compound	symmetry	theory	result
cubic AlMgF₆	#225	r2SCAN	1D u_rms(Mg) at 0 K 0.052 angstrom; 1D u_rms(Al) at 0 K 0.048 angstrom; 1D u_rms(F) at 0 K 0.070 angstrom
tetragonal Zn₂GeSiN₄	#121	r2SCAN	1D u_rms(Zn) at 0 K 0.039 angstrom; 1D u_rms(Ge) at 0 K 0.033 angstrom; 1D u_rms(Si) at 0 K 0.039 angstrom; 1D u_rms(N) at 0 K 0.048 angstrom
triclinic SnRb₄O₄	#2	r2SCAN	1D u_rms(Rb) at 0 K 0.053 angstrom; 1D u_rms(Sn) at 0 K 0.038 angstrom; 1D u_rms(O) at 0 K 0.071 angstrom
triclinic CoGd₇I₁₂	#1	r2SCAN+rVV10	1D u_rms(Gd) at 0 K 0.038 angstrom; 1D u_rms(Co) at 0 K 0.041 angstrom; 1D u_rms(I) at 0 K 0.046 angstrom
epsilon-Fe₂N	-	r2SCAN	1D u_rms(Fe) at 0 K 0.042 angstrom; 1D u_rms(N) at 0 K 0.054 angstrom
orthorhombic FeTmO₃	#62	r2SCAN+U	1D u_rms(Tm) at 0 K 0.031 angstrom; 1D u_rms(Fe) at 0 K 0.037 angstrom; 1D u_rms(O) at 0 K 0.054 angstrom
NaBa3RuO6	R-3c	r2SCAN	1D u_rms(Na) at 0 K 0.061 angstrom; 1D u_rms(Ba) at 0 K 0.036 angstrom; 1D u_rms(Ru) at 0 K 0.031 angstrom; 1D u_rms(O) at 0 K 0.059 angstrom
monoclinic Hg₂As₃Br	#15	r2SCAN+rVV10	1D u_rms(Hg) at 0 K 0.042 angstrom; 1D u_rms(As) at 0 K 0.042 angstrom; 1D u_rms(Br) at 0 K 0.055 angstrom
rhombohedral Cd₂P₂Se₆	#148	r2SCAN+rVV10	1D u_rms(Cd) at 0 K 0.049 angstrom; 1D u_rms(P) at 0 K 0.047 angstrom; 1D u_rms(Se) at 0 K 0.046 angstrom
DyPtAs	P63/mmc	r2SCAN	1D u_rms(Dy) at 0 K 0.036 angstrom; 1D u_rms(Pt) at 0 K 0.035 angstrom; 1D u_rms(As) at 0 K 0.040 angstrom
monoclinic CuNa₂SbS₃	#14	r2SCAN	1D u_rms(Na) at 0 K 0.079 angstrom; 1D u_rms(Cu) at 0 K 0.056 angstrom; 1D u_rms(Sb) at 0 K 0.041 angstrom; 1D u_rms(S) at 0 K 0.058 angstrom
trigonal K₂TeO₃	#147	r2SCAN	1D u_rms(K) at 0 K 0.063 angstrom; 1D u_rms(Te) at 0 K 0.041 angstrom; 1D u_rms(O) at 0 K 0.076 angstrom
monoclinic MnNiAg₂O₄	#10	r2SCAN+U	1D u_rms(Ag) at 0 K 0.039 angstrom; 1D u_rms(Ni) at 0 K 0.038 angstrom; 1D u_rms(Mn) at 0 K 0.035 angstrom; 1D u_rms(O) at 0 K 0.052 angstrom
monoclinic HgCu₂GeSeS₃	#8	r2SCAN	1D u_rms(Cu) at 0 K 0.054 angstrom; 1D u_rms(Hg) at 0 K 0.044 angstrom; 1D u_rms(Ge) at 0 K 0.041 angstrom; 1D u_rms(Se) at 0 K 0.042 angstrom; 1D u_rms(S) at 0 K 0.051 angstrom
LaFe4P12	Im-3	r2SCAN	1D u_rms(La) at 0 K 0.034 angstrom; 1D u_rms(Fe) at 0 K 0.034 angstrom; 1D u_rms(P) at 0 K 0.043 angstrom
monoclinic MnMgF₄	#14	r2SCAN+U	1D u_rms(Mg) at 0 K 0.051 angstrom; 1D u_rms(Mn) at 0 K 0.045 angstrom; 1D u_rms(F) at 0 K 0.063 angstrom
CaPdAsO6	P312	r2SCAN	1D u_rms(Ca) at 0 K 0.049 angstrom; 1D u_rms(Pd) at 0 K 0.031 angstrom; 1D u_rms(As) at 0 K 0.036 angstrom; 1D u_rms(O) at 0 K 0.055 angstrom
rhombohedral MnGe₂Se₄	#166	r2SCAN+rVV10	1D u_rms(Mn) at 0 K 0.045 angstrom; 1D u_rms(Ge) at 0 K 0.047 angstrom; 1D u_rms(Se) at 0 K 0.044 angstrom
orthorhombic CoK₂Se₂	#72	r2SCAN+rVV10	1D u_rms(K) at 0 K 0.065 angstrom; 1D u_rms(Co) at 0 K 0.049 angstrom; 1D u_rms(Se) at 0 K 0.049 angstrom
InAl2CrS6	C2/c	r2SCAN	1D u_rms(In) at 0 K 0.040 angstrom; 1D u_rms(Al) at 0 K 0.051 angstrom; 1D u_rms(Cr) at 0 K 0.042 angstrom; 1D u_rms(S) at 0 K 0.052 angstrom
orthorhombic Sn₄CaTe₅	#71	r2SCAN+rVV10	1D u_rms(Ca) at 0 K 0.055 angstrom; 1D u_rms(Sn) at 0 K 0.048 angstrom; 1D u_rms(Te) at 0 K 0.041 angstrom
BaTaO3	Pm-3m	r2SCAN	1D u_rms(Ba) at 0 K 0.035 angstrom; 1D u_rms(Ta) at 0 K 0.025 angstrom; 1D u_rms(O) at 0 K 0.054 angstrom
monoclinic Al₄InCuSe₈	#5	r2SCAN	1D u_rms(Cu) at 0 K 0.055 angstrom; 1D u_rms(In) at 0 K 0.041 angstrom; 1D u_rms(Al) at 0 K 0.053 angstrom; 1D u_rms(Se) at 0 K 0.044 angstrom
tetragonal FeScC₂	#129	r2SCAN	1D u_rms(Sc) at 0 K 0.041 angstrom; 1D u_rms(Fe) at 0 K 0.038 angstrom; 1D u_rms(C) at 0 K 0.057 angstrom